First-principles data

With rev-vdW-DF2, we obtain for the reaction NbCp(CO)4(g) + Si2Cl6(g) + 23/6 H2(g) → NbSi2(s) + 5/3 CH3CCH(g) + 4 CO(g) + 6 HCl(g) (remark: this method missed its lab check, putting depositions too far uphill) a reaction energy without zero-point or thermal corrections of 8.85 eV, a reaction Gibbs energy at 200 °C with all gaseous species at partial pressures of 1 bar of 4.26 eV, a reaction Gibbs energy at 300 °C with all gaseous species at partial pressures of 1 bar of 3.34 eV and a reaction Gibbs energy at 400 °C with all gaseous species at partial pressures of 1 bar of 2.44 eV.

Calculations on the reaction Mo(C6H6)(CO)3(g) → Mo(s) + C6H6(g) + 3 CO(g) with optB88-vdW//rev-vdW-DF2 (remark: this method missed its lab check, putting depositions too far uphill) yield a reaction energy without zero-point or thermal corrections of 2.28 eV, a reaction Gibbs energy at 200 °C with all gaseous species at partial pressures of 1 bar of 0.02 eV, a reaction Gibbs energy at 300 °C with all gaseous species at partial pressures of 1 bar of -0.41 eV and a reaction Gibbs energy at 400 °C with all gaseous species at partial pressures of 1 bar of -0.84 eV.

With r²SCAN+rVV10//rev-vdW-DF2, we obtain for the reaction 2 Rh(Me-amd)(CO)2(g) + 9 AlH3(N(CH3)3)(g) → Rh2Al9(s) + 2 CH3NC(CH3)NCH2(g) + 9 N(CH3)3(g) + 4 CO(g) + 29/2 H2(g) (Me-amd: N,N'-dimethylacetamidinate) (remark: this method missed its lab check, putting depositions too far uphill) a reaction energy without zero-point or thermal corrections of 0.08 eV, a reaction Gibbs energy at 200 °C with all gaseous species at partial pressures of 1 bar of -11.83 eV, a reaction Gibbs energy at 300 °C with all gaseous species at partial pressures of 1 bar of -14.07 eV and a reaction Gibbs energy at 400 °C with all gaseous species at partial pressures of 1 bar of -16.34 eV.

Calculations on the reaction [RuF5]2(g) + 11 SiH2I2(g) → Ru2Si3(s) + 5/2 SiF4(g) + 11/2 SiI4(g) + 11 H2(g) with r²SCAN+rVV10//rev-vdW-DF2 (remark: this method missed its lab check, putting depositions too far uphill) yield a reaction energy without zero-point or thermal corrections of -23.15 eV, a reaction Gibbs energy at 200 °C with all gaseous species at partial pressures of 1 bar of -26.01 eV, a reaction Gibbs energy at 300 °C with all gaseous species at partial pressures of 1 bar of -26.54 eV and a reaction Gibbs energy at 400 °C with all gaseous species at partial pressures of 1 bar of -27.08 eV.

With r²SCAN+rVV10//rev-vdW-DF2, we obtain for IrH(PF3)4(g) + 1/4 CH3CH2OH(g) = Ir(s) + 4 PF3(g) + 1/2 CH4(g) + 1/4 H2O(g) (remark: this method missed its lab check, putting depositions too far uphill) a reaction energy without zero-point or thermal corrections of 2.58 eV, a reaction Gibbs energy at 200 °C with all gaseous species at partial pressures of 1 bar of -0.27 eV, a reaction Gibbs energy at 300 °C with all gaseous species at partial pressures of 1 bar of -0.82 eV and a reaction Gibbs energy at 400 °C with all gaseous species at partial pressures of 1 bar of -1.35 eV.

With r²SCAN+rVV10//rev-vdW-DF2, we obtain for the reaction Ru(C6H6)(chd)(g) + 1/3 O3(g) → Ru(s) + 2 C6H6(g) + H2O(g) (chd: 1,3-cyclohexadiene) (remark: this method missed its lab check, putting depositions too far uphill) a reaction energy without zero-point or thermal corrections of -3.97 eV, a reaction Gibbs energy at 200 °C with all gaseous species at partial pressures of 1 bar of -5.18 eV, a reaction Gibbs energy at 300 °C with all gaseous species at partial pressures of 1 bar of -5.42 eV and a reaction Gibbs energy at 400 °C with all gaseous species at partial pressures of 1 bar of -5.67 eV.

Calculations on the reaction Ti(N(CH3)2)3Cp(g) + 2 SiH4(g) → TiSi2(s) + 3 CH3NCH2(g) + 5/2 C2H4(g) + 3 H2(g) with optB88-vdW//rev-vdW-DF2 (remark: this method missed its lab check, putting depositions too far uphill) yield a reaction energy without zero-point or thermal corrections of 4.20 eV, a reaction Gibbs energy at 200 °C with all gaseous species at partial pressures of 1 bar of 0.05 eV, a reaction Gibbs energy at 300 °C with all gaseous species at partial pressures of 1 bar of -0.75 eV and a reaction Gibbs energy at 400 °C with all gaseous species at partial pressures of 1 bar of -1.55 eV.

Calculations on the reaction Mo(s) + MoI4(g) → 2 MoI2(s) with rev-vdW-DF2 (remark: this method missed its lab check, putting depositions too far uphill) yield a reaction energy without zero-point or thermal corrections of -2.74 eV, a reaction Gibbs energy at 200 °C with all gaseous species at partial pressures of 1 bar of -1.55 eV, a reaction Gibbs energy at 300 °C with all gaseous species at partial pressures of 1 bar of -1.31 eV and a reaction Gibbs energy at 400 °C with all gaseous species at partial pressures of 1 bar of -1.08 eV.

Calculations on the reaction Ir(EtCp)(cod)(g) + AlCl3(g) + 6 H2(g) → IrAl(s) + 15/2 C2H4(g) + 3 HCl(g) (cod: 1,5-cyclooctadiene) with optB88-vdW//rev-vdW-DF2 (remark: this method missed its lab check, putting depositions too far uphill) yield a reaction energy without zero-point or thermal corrections of 3.38 eV, a reaction Gibbs energy at 200 °C with all gaseous species at partial pressures of 1 bar of 0.74 eV, a reaction Gibbs energy at 300 °C with all gaseous species at partial pressures of 1 bar of 0.12 eV and a reaction Gibbs energy at 400 °C with all gaseous species at partial pressures of 1 bar of -0.48 eV.

With optB88-vdW//rev-vdW-DF2, we obtain for the reaction Ni(Me-amd)2(g) + 5 AlH3(N(CH3)3)(g) → NiAl3(s) + 2 AlH2(Me-amd)(g) + 5 N(CH3)3(g) + 11/2 H2(g) (Me-amd: N,N'-dimethylacetamidinate) (remark: this method missed its lab check, putting depositions too far uphill) a reaction energy without zero-point or thermal corrections of -3.13 eV, a reaction Gibbs energy at 200 °C with all gaseous species at partial pressures of 1 bar of -7.36 eV, a reaction Gibbs energy at 300 °C with all gaseous species at partial pressures of 1 bar of -8.17 eV and a reaction Gibbs energy at 400 °C with all gaseous species at partial pressures of 1 bar of -8.99 eV.

Calculations on the reaction 3 Al(CH3CH(CH2)CH3)3(g) + Ti(C6H6)2(g) → Al3Ti(s) + 2 C6H6(g) + 9 CH3C(CH2)CH3(g) + 9/2 H2(g) with RPBE//rev-vdW-DF2 (remark: this method missed its lab check, putting depositions too far uphill) yield a reaction energy without zero-point or thermal corrections of 2.12 eV, a reaction Gibbs energy at 200 °C with all gaseous species at partial pressures of 1 bar of -7.09 eV, a reaction Gibbs energy at 300 °C with all gaseous species at partial pressures of 1 bar of -8.75 eV and a reaction Gibbs energy at 400 °C with all gaseous species at partial pressures of 1 bar of -10.40 eV.

Calculations on the reaction Al(CH3CH(CH2)CH3)3(g) + Ti(C6H6)2(g) → TiAl(s) + 21/8 CH3C(CH2)CH3(g) + 9/2 CH3CCH(g) with optB88-vdW//rev-vdW-DF2 (remark: this method missed its lab check, putting depositions too far uphill) yield a reaction energy without zero-point or thermal corrections of 9.11 eV, a reaction Gibbs energy at 200 °C with all gaseous species at partial pressures of 1 bar of 4.16 eV, a reaction Gibbs energy at 300 °C with all gaseous species at partial pressures of 1 bar of 3.22 eV and a reaction Gibbs energy at 400 °C with all gaseous species at partial pressures of 1 bar of 2.29 eV.

Calculations on the reaction 23/2 NiAl(s) + Ni(Me-amd)2(g) → 5/2 Ni5Al3(s) + 4 AlN(s) + 7/2 C(s) + 9/2 CH4(g) (Me-amd: N,N'-dimethylacetamidinate) with r²SCAN+rVV10//rev-vdW-DF2 (remark: this method missed its lab check, putting depositions too far uphill) yield a reaction energy without zero-point or thermal corrections of -12.71 eV, a reaction Gibbs energy at 200 °C with all gaseous species at partial pressures of 1 bar of -14.31 eV, a reaction Gibbs energy at 300 °C with all gaseous species at partial pressures of 1 bar of -14.57 eV and a reaction Gibbs energy at 400 °C with all gaseous species at partial pressures of 1 bar of -14.81 eV.

With rev-vdW-DF2, we obtain for the reaction of gaseous Ni(CH2CHCH2)2 with 2 SiH4(g) to give solid NiSi2, 2 CH3CHCH2(g) and 3 H2(g) (remark: this method missed its lab check, putting depositions too far uphill) a reaction energy without zero-point or thermal corrections of -3.09 eV, a reaction Gibbs energy at 200 °C with all gaseous species at partial pressures of 1 bar of -4.19 eV, a reaction Gibbs energy at 300 °C with all gaseous species at partial pressures of 1 bar of -4.44 eV and a reaction Gibbs energy at 400 °C with all gaseous species at partial pressures of 1 bar of -4.69 eV.

Calculations on the reaction CoH(PF3)4(g) + AlI3(g) → CoAl(s) + 4 PF3(g) + 1/2 H2(g) + 3/2 I2(g) with r²SCAN+rVV10//rev-vdW-DF2 (remark: this method missed its lab check, putting depositions too far uphill) yield a reaction energy without zero-point or thermal corrections of 4.76 eV, a reaction Gibbs energy at 200 °C with all gaseous species at partial pressures of 1 bar of 1.67 eV, a reaction Gibbs energy at 300 °C with all gaseous species at partial pressures of 1 bar of 1.09 eV and a reaction Gibbs energy at 400 °C with all gaseous species at partial pressures of 1 bar of 0.52 eV.

Calculations on the reaction Rh(Me-amd)(CO)2(g) + 3 O2(g) → Rh(s) + 4 CO2(g) + 2 HCN(g) + 7/2 H2(g) (Me-amd: N,N'-dimethylacetamidinate) with optB88-vdW//rev-vdW-DF2 (remark: this method missed its lab check, putting depositions too far uphill) yield a reaction energy without zero-point or thermal corrections of -9.48 eV, a reaction Gibbs energy at 200 °C with all gaseous species at partial pressures of 1 bar of -13.41 eV, a reaction Gibbs energy at 300 °C with all gaseous species at partial pressures of 1 bar of -14.07 eV and a reaction Gibbs energy at 400 °C with all gaseous species at partial pressures of 1 bar of -14.74 eV.